Computed values

r2SCAN on r2SCAN+rVV10 geometries run on bare monoclinic HfO2(001), surface O atom (bonded to 2 Hf, and to Ta of the adsorbate; 0.3 Å below the adsorbate-free surface's top heavy atom) beside intact adsorbed TaCl5, coverage 0.95 per nm² (remark: the surface is metastable, as it has a lower form; at best metastable, as a reacted form is lower) finished: Bader atomic charge q(O) in the electronic ground state = -1.21 e, q_Bader(O) with the core hole (hole charge included) = -0.77 e